DFT results

With r2SCAN+rVV10, we obtain for the (001) face of C13H10CdFNO5 [P-1, #2] (terminated by H over CHF, 2 C and 2 C) an outward shift δz of outer H atoms with respect to mid-slab of -0.03 Å. Calculations on the (110) face of B2 NiMn [Pm-3m, #221] (terminated by NiMn over NiMn) with r2SCAN yield an outward shift δz of outer Mn atoms with respect to mid-slab of 0.05 Å and an outward shift δz of outer Ni atoms with respect to mid-slab of -0.17 Å. With r2SCAN, we obtain for the (101) face of MgSe2 [Pnnm, #58] (terminated by Se over Mg) an outward shift δz of outer Se atoms with respect to mid-slab of 0.09 Å. With r2SCAN, we obtain for the (112) face of double perovskite strontium copper tungstate (terminated by half a layer of O over O) an outward shift δz of outer O atoms with respect to mid-slab of -0.12 Å. With r2SCAN+rVV10, we obtain for the (10-10) face of Nb2Rb3Br9 [P6_3/mmc, #194] (terminated by Br over half a layer of Rb and 4 Br) an outward shift δz of outer Br atoms with respect to mid-slab of 0.00 Å. Calculations on the (001) face of ordered Sn0.75Ge0.25O2 [Immm, #71] (terminated by 2 O over Sn3GeO4) with r2SCAN yield an outward shift δz of outer O atoms with respect to mid-slab of 0.04 Å. With r2SCAN, we obtain for the (110) face of SnBeAg2S4 [I-42m, #121] (terminated by half a layer of Ag over S) an outward shift δz of outer Ag atoms with respect to mid-slab of -1.02 Å. With r2SCAN, we obtain for the (101) surface of tetragonal LaVO4 [I41/amd] (ending in La over 2 O) an outward shift δz of outer La atoms with respect to mid-slab of -0.29 Å. With r2SCAN, we obtain for the (21-30) face of γ-manganese sulfide [P6_3mc, #186] (terminated by MnS over MnS) an outward shift δz of outer Mn atoms with respect to mid-slab of -0.56 Å and an outward shift δz of outer S atoms with respect to mid-slab of 0.11 Å. With r2SCAN, we obtain for the (100) face of Ta3SiN [Cmcm, #63] (terminated by Ta3SiN over Ta3SiN) an outward shift δz of outer Ta atoms with respect to mid-slab of -0.15 Å, an outward shift δz of outer Si atoms with respect to mid-slab of 0.25 Å and an outward shift δz of outer N atoms with respect to mid-slab of -0.17 Å. With r2SCAN, we obtain for the (211) face of Zn2Au4Ce [I4/mmm, #139] (terminated by Au over Zn) an outward shift δz of outer Au atoms with respect to mid-slab of -0.48 Å. With r2SCAN, we obtain for the (001) face of MnSmSi [P4/nmm, #129] (terminated by Sm over Si) an outward shift δz of outer Sm atoms with respect to mid-slab of -0.18 Å. Calculations on the (010) surface of RbSbBrF3 [P-1] (ending in F over Sb) with r2SCAN yield an outward shift δz of outer F atoms with respect to mid-slab of -0.20 Å. With r2SCAN, we obtain for the (001) face of florenskyite (FeTiP) (terminated by Ti over P) an outward shift δz of outer Ti atoms with respect to mid-slab of -0.11 Å. With r2SCAN, we obtain for the (101) face of In2La [Imma, #74] (terminated by La over 2 In) an outward shift δz of outer La atoms with respect to mid-slab of -0.22 Å. Calculations on the (103) face of Pd2EuSi2 [I4/mmm, #139] (terminated by Pd over Si) with r2SCAN yield an outward shift δz of outer Pd atoms with respect to mid-slab of -0.27 Å. With r2SCAN, we obtain for the (110) face of SrB4S7 [Pmn2_1, #31] (terminated by S over Sr) an outward shift δz of outer S atoms with respect to mid-slab of 0.15 Å. With r2SCAN, we obtain for the (100) face of rutile tin dioxide (terminated by O over Sn) an outward shift δz of outer O atoms with respect to mid-slab of 0.13 Å. Calculations on the (0001) face of TaLaGe3 [P6_3/mmc, #194] (terminated by half a layer of Ta over LaGe3) with r2SCAN yield an outward shift δz of outer Ta atoms with respect to mid-slab of -0.26 Å. With r2SCAN, we obtain for the (11-21) surface of Sc3O [P63/mcm] (ending in half a plane of O over Sc) an outward shift δz of outer O atoms with respect to mid-slab of -1.66 Å. Calculations on the (310) face of SnBi12O20 [I23, #197] (terminated by Bi (out of Bi2O4) over half a layer of O, O, 2 O, half a layer of O, BiO4 (out of Bi2O4) and Bi2O) with r2SCAN yield an outward shift δz of outer Bi atoms with respect to mid-slab of -0.14 Å. With r2SCAN, we obtain for the (212) face of Nb2Li6O7 [P-1, #2] (terminated by Li over LiNbO) an outward shift δz of outer Li atoms with respect to mid-slab of 0.13 Å. With r2SCAN, we obtain for the (001) surface of Sc5As4Te [Immm] (ending in half a plane of ScTe over As) an outward shift δz of outer Sc atoms with respect to mid-slab of -0.44 Å and an outward shift δz of outer Te atoms with respect to mid-slab of 0.22 Å. Calculations on the (001) face of MoCrO4F [P4/nmm, #129] (terminated by CrO4F over 2 Mo) with r2SCAN+U yield an outward shift δz of outer Cr atoms with respect to mid-slab of -0.11 Å, an outward shift δz of outer O atoms with respect to mid-slab of 0.11 Å and an outward shift δz of outer F atoms with respect to mid-slab of -0.10 Å.